DFT results

PET-OMat-S (machine-learned potential) run on ordered Sr0.5Ca1.5Ge3 [Pm, no. 6] (remark: without LO-TO splitting) finished: highest Γ-point phonon frequency = 238 cm-1
HSE06 hybrid DFT run on Hg2CdMgTe4 [R3m, no. 160] finished: calculated energy gap = 0.71 eV
PET-OMat-S (machine-learned potential) run on Nb2CoLaO7Br [P4/mmm, no. 123], biaxial ε∥ = +1.5%, (001) plane finished: V/N = 15.8 Å³/atom
rVV10 run on Mn2GeBr6 [C2/m, no. 12] finished: frequency of the lowest Γ-point optical mode (negative values denote imaginary frequencies) = 40.26 cm-1
GGA-PBEsol run on AgAu5In4Sb4 [P-1], +0.5% biaxial strain in the (100) plane finished: V/N = 23.6 Å³/atom
MACE-MPA-0 (machine-learned potential) run on InSc2Te [R-3m, no. 166] finished: c44 = 53.74 GPa, Voigt-Reuss-Hill Poisson ratio ν_VRH = 0.287, polycrystalline longitudinal elastic wave velocity vl = 4.150 km s⁻¹, isotropic aggregate VS = 2.267 km s⁻¹, Debye temperature from elastic wave velocities = 257.6 K
HSE06 hybrid DFT run on Ga3In3NP4As [P1, no. 1] finished: calculated energy gap = 1.06 eV
DFT-LDA run on Ni3Co3FeMn [P4mm, no. 99] (remark: doubtful: it includes the strain energy of another functional's geometry) finished: ΔHf = 0.02 eV per atom
r2SCAN meta-GGA run on Mn7CoB4 [Amm2, no. 38], lattice fixed to that of CoNi7B4 (remark: doubtful) finished: density of states N(E) averaged over approximately EF ± 0.4 eV = 0.697 states/eV per atom, electron spin polarization in an energy window around EF = 11.95 %, highest spin moment of any atom = 2.666 μB
r2SCAN meta-GGA run on Ga2NbHf2 [P4/mbm, no. 127], lattice fixed to that of Ta2NbGa2 finished: density of states N(E) averaged over approximately EF ± 0.2 eV = 0.705 states/eV per atom, GH = 117.1 GPa, aggregate Young's modulus Y (VRH) = 296.7 GPa, c11 = 363.4 GPa, c12 = 136.6 GPa, c13 = 157.4 GPa
GGA-PBEsol run on AlRu7 [Fm-3m, no. 225] finished: B0 = 301 GPa
r2SCAN meta-GGA run on Ga6InN4As3 [R3m, no. 160] finished: V/N = 16.5 Å³/atom